Within DFT (LDA), BaAg2O2 [I4_1/amd, #141] is found to have a directionally averaged hole effective mass (harmonic mean) of 0.571 m_e.
CsAlTe2 [Immm, #71] (under 4 GPa) was studied in hybrid DFT (HSE06), where its length of lattice vector a equals 6.239 Å, its unit cell dimension b equals 7.626 Å, its cell parameter along the c axis equals 11.51 Å, its theoretical density equals 5.033 g cm⁻³, its mean nearest-neighbour (NN) spacing equals 2.825 Å and its shortest Cs–X distance (X in the first shell) equals 3.571 Å.
Sc4P2SbAsO16 [Immm, #71] (ε_[010] = +2.4%, uniaxial) was studied in DFT (r2SCAN), where its median of the optical transition energies equals 9.165 eV, its strain energy per atom equals 5.583 meV per atom and its axial stress under uniaxial loading (tensile positive) equals 7.373 GPa.
Within hybrid DFT (HSE06), Ti3NbRu2 [P4/mmm, #123] (with the lattice vectors of Ti3NbCo2) is found to have a stiffness matrix element C33 of 355.9 GPa, a stiffness matrix element C44 of 117.5 GPa, a Hill-averaged Poisson ratio of 0.305, an aggregate compressional wave velocity VP of 6.898 km s⁻¹, a shear sound speed (polycrystalline) of 3.652 km s⁻¹ and a Debye temperature (elastic) of 500.9 K.
RbSc2TlSe4 [P-6m2, #187] was studied in WC, where its electron effective mass equals 0.79 m_e.
Within PET-OMAD-S (machine-learned potential), NbPt5Zn2 [I4/mmm, #139] is found to have a ΔEf of -0.60 eV per atom.
Within DFT-PBEsol, ScCrIr6 [P4/mmm] (on the lattice of TiCrIr6) is found to have a mean nearest-neighbour (NN) spacing of 2.634 Å and a mean distance between the scandium site and the 12 closest atoms of 2.726 Å.
Within DFT (r2SCAN), ordered Ge0.5625Si0.4375 [P3m1, #156] is found to have a ΔEf of 0.02 eV per atom.